DFT results

r²SCAN+rVV10 run on Cs2Sb2Se5 (P-1) finished: occupied Se 4p band centre relative to the VBM = -2.16 eV
r²SCAN+rVV10 run on Hg3ZrSe2Cl6 (P21/c) finished: occupied Cl 3p band centre relative to the VBM = -1.71 eV